DFT results

[RPBE//rev-vdW-DF2] reaction Ir(acac)(CO)2* → Ir(CH3C(O)CHC(CH2)O)(CO)2* + H* on Al/Ir-terminated IrAl(110), acac: acetylacetonate (remark: this method puts whole depositions too far uphill): reaction energy (each species adsorbed separately) = 0.13 eV
[r²SCAN+rVV10//rev-vdW-DF2] the reaction Al(CH3)Br* → Al(CH3)* + Br* on Al-terminated Al3Ti(110) (remark: this method puts whole depositions too far uphill): reaction energy (each species adsorbed separately) = 0.19 eV
[r²SCAN+rVV10//rev-vdW-DF2] surface reaction CH₃CH₂CH₃_ads → CH₃CH₂CH₂_ads + H_ads on single-crystal Ni(111) (remark: not checked against measurements): reaction energy (each species adsorbed separately) = 0.01 eV
[r²SCAN+rVV10] pristine Cu(111), reaction HfCp(NMe2)3 → Hf(C5H5)(NMe2)2* + NMe2* (HfCp(NMe2)3 = (cyclopentadienyl)tris(dimethylamido)hafnium) at a full inhibitor layer of pyrrole (bound by pyrrole → C4H4N* + ½ H2; 4.0 per nm²), 1.48 nm² periodic slab model (remark: not checked against measurements; a product has no bond to the surface, and might desorb; the inhibitors move aside, over an unknown barrier): reaction energy (from the separated reactants to the adsorbed products) = -0.72 eV